Within r2SCAN, a Zn atom (bonded to 4 O and 1 H; to 4 O without the defect; 1.71 Å from the defect) at interstitial H (charge -1; as H on metal; nearest metals Zn at 1.7 Å, Zn at 1.7 Å, Zn at 2.4 Å, Zn at 2.5 Å and Zn at 3.0 Å) in amorphous InGaZnO4 cooled from the melt at 270 K/ps (remark: such values missed their lab check; a learned potential made the glass; usually not the lowest form at this charge; the sign means little, as η is near 1) is found to have a ⁶⁷Zn quadrupolar coupling constant C_Q of -20.6 MHz and an electric-field-gradient (EFG) asymmetry η of 0.98.